First-principles data

r2SCAN run on AlGaP₂ (Pmm2) finished: isotropic shear modulus μ (Hill approximation) = 55.05 GPa, isotropic Young's modulus in the Voigt–Reuss–Hill (VRH) scheme = 137.0 GPa, ν_VRH = 0.244, H_V (empirical estimate) = 8.313 GPa, longitudinal sound velocity v_l (polycrystalline) = 7.092 km/s
PBEsol run on Sr₃BaBr₄I₄ (I4mm) finished: isotropic shear modulus μ (Hill approximation) = 9.42 GPa, isotropic Young's modulus in the Voigt–Reuss–Hill (VRH) scheme = 25.40 GPa, Γ-point frequency of the computational cell's topmost phonon branch = 152.2 cm⁻¹, ν_VRH = 0.349, longitudinal sound velocity v_l (polycrystalline) = 2.858 km/s, polycrystalline transverse sound velocity = 1.377 km/s